Cd4PTe2Br (Pmm2), +2.4% uniaxial strain along [100]
functional: PW91
reciprocal of the direction-averaged inverse hole effective mass: 0.360 m0
strain energy: 2.324 meV/atom
uniaxial stress (tension positive): 0.921 GPa